Calculated properties

transition-state theory on r2SCAN+rVV10 predicts that the reaction B-O + HF → B-F + H-O of one molecule with one B-O bond in borosilicate glass with an atomic ratio B:Si = 4:15 (modeled as Si30B8O72) (at one 1.36 Å bond picked as typical, with the attacked B bonded to 3 O, and the leaving O to 1 B and 1 Si at an angle of 125° to the bond) (remark: not checked against measurements; the glass is a bond-switching model; the attacked bond doesn't fully break; no tunnelling or back reaction) has a common logarithm of the preexponential factor A in s⁻¹ (T = 900 °C, zero-point contribution included) of 12.0.
transition-state theory on r2SCAN+rVV10 predicts that the reaction Zr-O + H2O → Zr-OH + H-O of one molecule with one Zr-O bond in ZrO2 in the amorphous state (at one 1.96 Å bond picked for a low product, with the attacked Zr bonded to 6 O, and the leaving O to 2 Zr at an angle of 146° to the bond) (remark: not checked against measurements; a learned potential made the glass; other bonds change too; the attacked bond doesn't fully break; no tunnelling or back reaction) has a common logarithm of the preexponential factor A in s⁻¹ (T = 25 °C, zero-point contribution included) of 14.7, a common logarithm of the preexponential factor A in s⁻¹ (T = 400 °C, zero-point contribution included) of 13.9 and a common logarithm of the preexponential factor A in s⁻¹ (T = 900 °C, zero-point contribution included) of 13.7.
transition-state theory on r2SCAN+rVV10 predicts that the reaction Si-H + H2O → Si-OH + H2 of one molecule with one Si-H bond in amorphous Si40C44H60 (SiC:H, [H] = 42 at.%) (at one 1.48 Å bond picked as typical, with the attacked Si bonded to H at 1.48, C at 1.87, C at 1.89 and C at 1.90 Å, and the leaving H to 1 Si) (remark: not checked against measurements; the glass is a bond-switching model; other bonds change too; no tunnelling or back reaction) has a common logarithm of the preexponential factor A in s⁻¹ (T = 25 °C, zero-point contribution included) of 12.4, an intrinsic rate constant at 400 °C with the molecule in place at the bond (log10 of the value in s⁻¹) of -8.1, a decadic logarithm of the rate in s⁻¹, normalised per bond, with the dissolved molecules in equilibrium with 1 bar of gas at 400 °C of -12.5, a common logarithm of the preexponential factor A in s⁻¹ (T = 400 °C, zero-point contribution included) of 11.7, an intrinsic rate constant at 900 °C with the molecule in place at the bond (log10 of the value in s⁻¹) of 0.1 and a decadic logarithm of the rate in s⁻¹, normalised per bond, with the dissolved molecules in equilibrium with 1 bar of gas at 900 °C of -4.9.
transition-state theory on r2SCAN+rVV10 gives the reaction Ta-O + NH3 → Ta-NH2 + H-O of one molecule with one Ta-O bond in amorphous Ta2O5 (at one 1.92 Å bond picked for a low product, with the attacked Ta bonded to 5 O, and the leaving O to 2 Ta at an angle of 153° to the bond) (remark: not checked against measurements; a learned potential made the glass; the attacked bond doesn't fully break; no tunnelling or back reaction) a common logarithm of the preexponential factor A in s⁻¹ (T = 25 °C, zero-point contribution included) of 15.0, a common logarithm of the preexponential factor A in s⁻¹ (T = 400 °C, zero-point contribution included) of 13.8 and a common logarithm of the preexponential factor A in s⁻¹ (T = 900 °C, zero-point contribution included) of 13.5.
transition-state theory on r2SCAN+rVV10 gives the reaction Ge-S + H2O → Ge-OH + H-S of one molecule with one Ge-S bond in GeS2 in the amorphous state (at one 2.14 Å bond picked for a low transition state and for a low product, with the attacked Ge bonded to 3 S, and the leaving S to 2 Ge at an angle of 100° to the bond) (remark: not checked against measurements; a learned potential made the glass; the attacked bond doesn't fully break; no tunnelling or back reaction) a common logarithm of the preexponential factor A in s⁻¹ (T = 25 °C, zero-point contribution included) of 14.5, an intrinsic rate constant at 400 °C with the molecule in place at the bond (log10 of the value in s⁻¹) of 4.4, a decadic logarithm of the rate in s⁻¹, normalised per bond, with the dissolved molecules in equilibrium with 1 bar of gas at 400 °C of 4.4, a common logarithm of the preexponential factor A in s⁻¹ (T = 400 °C, zero-point contribution included) of 13.7, an intrinsic rate constant at 900 °C with the molecule in place at the bond (log10 of the value in s⁻¹) of 8.2 and a decadic logarithm of the rate in s⁻¹, normalised per bond, with the dissolved molecules in equilibrium with 1 bar of gas at 900 °C of 6.1.
transition-state theory on r2SCAN+rVV10 gives the reaction Si-O + H2 → Si-H + H-O of one molecule with one Si-O bond in amorphous organosilica (SiCOH) with a quarter of its siloxane linkages replaced by Si-CH2-Si (represented by Si32C16O48H32) (at one 1.62 Å bond picked for a low product, with the attacked Si bonded to 4 O, and the leaving O to 2 Si at an angle of 162° to the bond) (remark: not checked against measurements; the glass is a bond-switching model; no tunnelling or back reaction) a common logarithm of the preexponential factor A in s⁻¹ (T = 25 °C, zero-point contribution included) of 10.4, an intrinsic rate constant at 400 °C with the molecule in place at the bond (log10 of the value in s⁻¹) of -8.1, a decadic logarithm of the rate in s⁻¹, normalised per bond, with the dissolved molecules in equilibrium with 1 bar of gas at 400 °C of -11.6, a common logarithm of the preexponential factor A in s⁻¹ (T = 400 °C, zero-point contribution included) of 10.2, an intrinsic rate constant at 900 °C with the molecule in place at the bond (log10 of the value in s⁻¹) of -0.4 and a decadic logarithm of the rate in s⁻¹, normalised per bond, with the dissolved molecules in equilibrium with 1 bar of gas at 900 °C of -3.8.
transition-state theory on r2SCAN+rVV10 gives the reaction Si-O + HF → Si-F + H-O of one molecule with one Si-O bond in Si2N2O in the amorphous state (at one 1.64 Å bond picked as typical, with the attacked Si bonded to 1 O and 3 N, and the leaving O to 2 Si at an angle of 114° to the bond) (remark: not checked against measurements; a learned potential made the glass; the attacked bond doesn't fully break; no tunnelling or back reaction) a common logarithm of the preexponential factor A in s⁻¹ (T = 900 °C, zero-point contribution included) of 13.0.
transition-state theory on r2SCAN+rVV10 gives the reaction Si-F + HBr → Si-Br + HF of one molecule with one Si-F bond in fluorosilicate glass (SiOF) with 7% F (modelled as Si36F8O68) (at one 1.58 Å bond picked as typical, with the attacked Si bonded to F at 1.58, O at 1.60, O at 1.60 and O at 1.63 Å, and the leaving F to 1 Si) (remark: not checked against measurements; the glass is a bond-switching model; no tunnelling or back reaction) a common logarithm of the preexponential factor A in s⁻¹ (T = 900 °C, zero-point contribution included) of 11.9.
transition-state theory on r2SCAN+rVV10 predicts that the reaction Ti-O + H2 → Ti-H + H-O of one molecule with one Ti-O bond in amorphous TiO2 (at one 1.83 Å bond picked for a low transition state, with the attacked Ti bonded to 6 O, and the leaving O to 2 Ti at an angle of 146° to the bond) (remark: not checked against measurements; a learned potential made the glass; other bonds change too; reducing the cations instead may be far more favourable; the attacked bond doesn't fully break; a higher saddle may lie on the way; no tunnelling or back reaction) has a common logarithm of the preexponential factor A in s⁻¹ (T = 25 °C, zero-point contribution included) of 13.1, a common logarithm of the preexponential factor A in s⁻¹ (T = 400 °C, zero-point contribution included) of 12.6 and a common logarithm of the preexponential factor A in s⁻¹ (T = 900 °C, zero-point contribution included) of 12.3.
transition-state theory on r2SCAN+rVV10 predicts that the reaction C=C + HF → C(F)-CH of one molecule with one C=C bond in hydrogenated amorphous carbon (a-C:H, 36 at.% H, C96H54 cell) (at one 1.34 Å bond picked as typical, with the attacked C bonded to 3 C, and the double bond's other C to 1 H and 2 C at angles of 118° and 118° to the bond) (remark: not checked against measurements; the glass is a bond-switching model; no tunnelling or back reaction) has a common logarithm of the preexponential factor A in s⁻¹ (T = 25 °C, zero-point contribution included) of 14.3, an intrinsic rate constant at 400 °C with the molecule in place at the bond (log10 of the value in s⁻¹) of 7.7, a decadic logarithm of the rate in s⁻¹, normalised per bond, with the dissolved molecules in equilibrium with 1 bar of gas at 400 °C of -7.6, a common logarithm of the preexponential factor A in s⁻¹ (T = 400 °C, zero-point contribution included) of 13.7, an intrinsic rate constant at 900 °C with the molecule in place at the bond (log10 of the value in s⁻¹) of 10.1 and a decadic logarithm of the rate in s⁻¹, normalised per bond, with the dissolved molecules in equilibrium with 1 bar of gas at 900 °C of -1.9.
transition-state theory on r2SCAN+rVV10 gives the reaction P-O + H2O → P-OH + H-O of one molecule with one P-O bond in borophosphosilicate glass (BPSG) with 3 B and 2 P atoms per 14 Si atoms (Si28B6P4O75 cell) (at one 1.58 Å bond picked for a low product, with the attacked P bonded to 4 O, and the leaving O to 1 P and 1 Si at an angle of 122° to the bond) (remark: not checked against measurements; the glass is a bond-switching model; other bonds change too; no tunnelling or back reaction) a common logarithm of the preexponential factor A in s⁻¹ (T = 25 °C, zero-point contribution included) of 13.1, an intrinsic rate constant at 400 °C with the molecule in place at the bond (log10 of the value in s⁻¹) of -1.6, a decadic logarithm of the rate in s⁻¹, normalised per bond, with the dissolved molecules in equilibrium with 1 bar of gas at 400 °C of -4.3, a common logarithm of the preexponential factor A in s⁻¹ (T = 400 °C, zero-point contribution included) of 12.1, an intrinsic rate constant at 900 °C with the molecule in place at the bond (log10 of the value in s⁻¹) of 3.9 and a decadic logarithm of the rate in s⁻¹, normalised per bond, with the dissolved molecules in equilibrium with 1 bar of gas at 900 °C of -0.4.
transition-state theory on r2SCAN+rVV10 predicts that the reaction Si-CH3 + H2O → Si-OH + CH4 of one molecule with one Si-CH3 bond in OSG (SiCOH) with two methyl groups per three Si atoms (modeled as Si27C18O45H54) (at one 1.84 Å bond picked as typical, with the attacked Si bonded to 3 O and 1 C, and the leaving C to 3 H and 1 Si at angles of 109°, 110° and 113° to the bond) (remark: not checked against measurements; the glass is a bond-switching model; no tunnelling or back reaction) has a common logarithm of the preexponential factor A in s⁻¹ (T = 900 °C, zero-point contribution included) of 11.7.
transition-state theory on r2SCAN+rVV10 predicts that the reaction As-As + H2O → As-OH + H-As of one molecule with one As-As bond in As2Se3 in the amorphous state (at one 2.55 Å bond picked as typical, with the attacked As bonded to 2 Se and 1 As, and the leaving As to 2 Se and 1 As at angles of 101° and 103° to the bond) (remark: not checked against measurements; a learned potential made the glass; the attacked bond doesn't fully break; no tunnelling or back reaction) has a common logarithm of the preexponential factor A in s⁻¹ (T = 25 °C, zero-point contribution included) of 14.1, an intrinsic rate constant at 400 °C with the molecule in place at the bond (log10 of the value in s⁻¹) of -6.1, a decadic logarithm of the rate in s⁻¹, normalised per bond, with the dissolved molecules in equilibrium with 1 bar of gas at 400 °C of -8.2, a common logarithm of the preexponential factor A in s⁻¹ (T = 400 °C, zero-point contribution included) of 12.8, an intrinsic rate constant at 900 °C with the molecule in place at the bond (log10 of the value in s⁻¹) of 1.5 and a decadic logarithm of the rate in s⁻¹, normalised per bond, with the dissolved molecules in equilibrium with 1 bar of gas at 900 °C of -2.2.
transition-state theory on r2SCAN+rVV10 predicts that the reaction Si-N + HF → Si-F + H-N of one molecule with one Si-N bond in amorphous SiOCN with 11 at.% H (Si40O40N18C10H14 model) (at one 1.75 Å bond picked for a low product, with the attacked Si bonded to 2 O and 2 N, and the leaving N to 3 Si at angles of 125° and 126° to the bond) (remark: not checked against measurements; the glass is a bond-switching model; no tunnelling or back reaction) has a common logarithm of the preexponential factor A in s⁻¹ (T = 25 °C, zero-point contribution included) of 12.8, an intrinsic rate constant at 400 °C with the molecule in place at the bond (log10 of the value in s⁻¹) of 5.6, a decadic logarithm of the rate in s⁻¹, normalised per bond, with the dissolved molecules in equilibrium with 1 bar of gas at 400 °C of 1.8, a common logarithm of the preexponential factor A in s⁻¹ (T = 400 °C, zero-point contribution included) of 12.5, an intrinsic rate constant at 900 °C with the molecule in place at the bond (log10 of the value in s⁻¹) of 8.4 and a decadic logarithm of the rate in s⁻¹, normalised per bond, with the dissolved molecules in equilibrium with 1 bar of gas at 900 °C of 3.3.
transition-state theory on r2SCAN+rVV10 gives the reaction Si-N + HF → Si-F + H-N of one molecule with one Si-N bond in Si4O5N2 in the amorphous state (at one 1.71 Å bond picked as typical, with the attacked Si bonded to 1 O and 3 N, and the leaving N to 3 Si at angles of 113° and 119° to the bond) (remark: not checked against measurements; a learned potential made the glass; the attacked bond doesn't fully break; no tunnelling or back reaction) a common logarithm of the preexponential factor A in s⁻¹ (T = 900 °C, zero-point contribution included) of 12.4.
transition-state theory on r2SCAN+rVV10 gives the reaction Si-O + HF → Si-F + H-O of one molecule with one Si-O bond in amorphous SiO2 of ordinary density, built by bond switching (at one 1.63 Å bond picked as typical, with the attacked Si bonded to 4 O, and the leaving O to 2 Si at an angle of 130° to the bond) (remark: not checked against measurements; the glass is a bond-switching model; no tunnelling or back reaction) a common logarithm of the preexponential factor A in s⁻¹ (T = 25 °C, zero-point contribution included) of 13.3, an intrinsic rate constant at 400 °C with the molecule in place at the bond (log10 of the value in s⁻¹) of 1.0, a decadic logarithm of the rate in s⁻¹, normalised per bond, with the dissolved molecules in equilibrium with 1 bar of gas at 400 °C of -2.1, a common logarithm of the preexponential factor A in s⁻¹ (T = 400 °C, zero-point contribution included) of 12.5, an intrinsic rate constant at 900 °C with the molecule in place at the bond (log10 of the value in s⁻¹) of 5.7 and a decadic logarithm of the rate in s⁻¹, normalised per bond, with the dissolved molecules in equilibrium with 1 bar of gas at 900 °C of 1.2.
transition-state theory on r2SCAN+rVV10 predicts that the reaction Si-Si + HF → Si-F + H-Si of one molecule with one Si-Si bond in amorphous SiOₓ with x = 1.75 (modelled as Si40O70) (at one 2.37 Å bond picked for a low transition state, with the attacked Si bonded to 3 O and 1 Si, and the leaving Si to 3 O and 1 Si at angles of 107°, 110° and 112° to the bond) (remark: not checked against measurements; the glass is a bond-switching model; other bonds change too; the highest of 2 saddles; a higher saddle may lie on the way; no tunnelling or back reaction) has a common logarithm of the preexponential factor A in s⁻¹ (T = 25 °C, zero-point contribution included) of 14.0, an intrinsic rate constant at 400 °C with the molecule in place at the bond (log10 of the value in s⁻¹) of 1.8, a decadic logarithm of the rate in s⁻¹, normalised per bond, with the dissolved molecules in equilibrium with 1 bar of gas at 400 °C of -1.4, a common logarithm of the preexponential factor A in s⁻¹ (T = 400 °C, zero-point contribution included) of 13.1, an intrinsic rate constant at 900 °C with the molecule in place at the bond (log10 of the value in s⁻¹) of 6.4 and a decadic logarithm of the rate in s⁻¹, normalised per bond, with the dissolved molecules in equilibrium with 1 bar of gas at 900 °C of 1.7.
transition-state theory on r2SCAN+rVV10 gives the reaction Si-OH + HF → Si-F + H2O of one molecule with one Si-OH bond in Si36O75H6 model of amorphous SiO2 with a 1:6 OH-to-Si ratio (at one 1.62 Å bond picked for a low transition state, with the attacked Si bonded to 4 O, and the leaving O to 1 H and 1 Si at an angle of 122° to the bond) (remark: not checked against measurements; the glass is a bond-switching model; the highest of 2 saddles; no tunnelling or back reaction) a common logarithm of the preexponential factor A in s⁻¹ (T = 25 °C, zero-point contribution included) of 12.1, an intrinsic rate constant at 400 °C with the molecule in place at the bond (log10 of the value in s⁻¹) of 5.2, a common logarithm of the preexponential factor A in s⁻¹ (T = 400 °C, zero-point contribution included) of 12.0, an intrinsic rate constant at 900 °C with the molecule in place at the bond (log10 of the value in s⁻¹) of 8.0 and a common logarithm of the preexponential factor A in s⁻¹ (T = 900 °C, zero-point contribution included) of 11.9.
transition-state theory on r2SCAN+rVV10 gives the reaction Si-C + H2O → Si-OH + H-C of one molecule with one Si-C bond in non-crystalline silicon oxycarbide containing 9 atom % C but no H (simulation cell Si42C10O64) (at one 1.87 Å bond picked as typical, with the attacked Si bonded to 2 O and 2 C, and the leaving C to 4 Si at angles of 101°, 105° and 127° to the bond) (remark: not checked against measurements; the glass is a bond-switching model; no tunnelling or back reaction) a common logarithm of the preexponential factor A in s⁻¹ (T = 900 °C, zero-point contribution included) of 12.9.
transition-state theory on r2SCAN+rVV10 predicts that the reaction P-O + H2 → P-H + H-O of one molecule with one P-O bond in P-doped silica glass (PSG, atomic P/Si = 1/8, Si32P4O74 supercell) (at one 1.55 Å bond picked for a low transition state, with the attacked P bonded to 4 O, and the leaving O to 1 P and 1 Si at an angle of 147° to the bond) (remark: not checked against measurements; the glass is a bond-switching model; the highest of 2 saddles; the H passes by way of another atom; a higher saddle may lie on the way; no tunnelling or back reaction) has a common logarithm of the preexponential factor A in s⁻¹ (T = 900 °C, zero-point contribution included) of 11.3.
transition-state theory on r2SCAN+rVV10 gives the reaction B-C + HF → B-F + H-C of one molecule with one B-C bond in amorphous SiBCN with 8 at.% H (Si28B24N54C8H10 model) (at one 1.59 Å bond picked for a low transition state, with the attacked B bonded to 2 N and 1 C, and the leaving C to 3 B and 1 Si at angles of 99°, 116° and 126° to the bond) (remark: not checked against measurements; the glass is a bond-switching model; no tunnelling or back reaction) a common logarithm of the preexponential factor A in s⁻¹ (T = 25 °C, zero-point contribution included) of 13.9, a common logarithm of the preexponential factor A in s⁻¹ (T = 400 °C, zero-point contribution included) of 12.9 and a common logarithm of the preexponential factor A in s⁻¹ (T = 900 °C, zero-point contribution included) of 12.6.
transition-state theory on r2SCAN+rVV10 predicts that the reaction Si-H + H2 → Si-H + H2 of one molecule with one Si-H bond in amorphous SiN:H containing 20 at.% hydrogen (modeled as Si44N62H26) (at one 1.45 Å bond picked as typical, with the attacked Si bonded to 1 H and 3 N, and the leaving H to 1 Si) (remark: not checked against measurements; the glass is a bond-switching model; a higher saddle may lie on the way; no tunnelling or back reaction) has a common logarithm of the preexponential factor A in s⁻¹ (T = 900 °C, zero-point contribution included) of 12.3.
transition-state theory on r2SCAN+rVV10 gives the reaction Al-O + H2O → Al-OH + H-O of one molecule with one Al-O bond in MgAl2O4 in the amorphous state (at one 1.91 Å bond picked as typical, with the attacked Al bonded to 6 O, and the leaving O to 3 Al and 1 Mg at angles of 91°, 95° and 166° to the bond) (remark: not checked against measurements; a learned potential made the glass; other bonds change too; includes the molecule's move from another atom, where it may react more easily; no tunnelling or back reaction) a common logarithm of the preexponential factor A in s⁻¹ (T = 25 °C, zero-point contribution included) of 13.5, a common logarithm of the preexponential factor A in s⁻¹ (T = 400 °C, zero-point contribution included) of 13.3 and a common logarithm of the preexponential factor A in s⁻¹ (T = 900 °C, zero-point contribution included) of 13.3.
transition-state theory on r2SCAN+rVV10 predicts that the reaction La-O + NH3 → La-NH2 + H-O of one molecule with one La-O bond in LaAlO3 in the amorphous state (at one 2.33 Å bond picked as typical, with the attacked La bonded to 7 O, and the leaving O to 1 Al and 2 La at angles of 98° and 131° to the bond) (remark: not checked against measurements; a learned potential made the glass; other bonds change too; no tunnelling or back reaction) has a common logarithm of the preexponential factor A in s⁻¹ (T = 25 °C, zero-point contribution included) of 14.5, a common logarithm of the preexponential factor A in s⁻¹ (T = 400 °C, zero-point contribution included) of 13.6 and a common logarithm of the preexponential factor A in s⁻¹ (T = 900 °C, zero-point contribution included) of 13.4.